Computed values

BEEF-vdW run on ZnTe (space group P6_422, No. 181), (11-20) in-plane biaxial strain of +2.4%, no out-of-plane cell relaxation finished: frequency of the lowest Γ-point optical mode (negative values denote imaginary frequencies) = -34.32 cm-1
GGA-PBEsol run on Pd2In3 (space group P-3m1, No. 164), -1.6% equibiaxial strain in (0001) (remark: doubtful: the k-mesh, or the interpolation on it, may be too coarse) finished: E(ε) − E(0) = 5.390 meV atom⁻¹, mean in-plane stress σ∥ (positive = tensile) = -3.040 GPa
SevenNet-l3i5 (machine-learned potential) run on CdZn4Se2Te3 (space group R3m, No. 160) finished: Hill shear modulus = 18.14 GPa, E_VRH = 48.12 GPa, second-order elastic constant C11 = 77.09 GPa, second-order elastic constant C12 = 35.26 GPa, second-order elastic constant C13 = 27.98 GPa, second-order elastic constant C33 = 78.69 GPa
SCAN run on ZnAgAl2 (space group P4/mmm, No. 123) finished: calculated band gap = 0.00 eV
GGA-PBEsol run on Cd4STeSe2 (space group Pc) finished: E_f = -0.53 eV/atom
HSE run on Sc4NSe3 (space group Cmmm, No. 65) finished: E_f = -1.74 eV/atom
HSE run on LiSn (space group P2/m, No. 10) finished: calculated band gap = 0.00 eV; vs expt.: band gap = 0 eV (metallic, no gap)
PET-OMAD-S (machine-learned potential) run on TiPtSi (space group F-43m, No. 216) (remark: without LO-TO splitting) finished: top zone-centre optical mode = 301 cm-1
GGA-PBEsol run on Sc2SnN (space group R-3m, No. 166) finished: ρ(300 K) = 13.4 μΩ cm
r²SCAN run on SrMg2As2O8 (space group R-3, No. 148) finished: E_f = -2.32 eV/atom
GGA-PBEsol run on Au2Ga2S3Se (space group C2) (remark: doubtful) finished: ε∞ (isotropic average) = 10.11, orientationally averaged refractive index in the long-wavelength limit = 3.179
r²SCAN run on CdHOF (space group Pmn21) finished: mean atomic volume = 11.5 Å^3/atom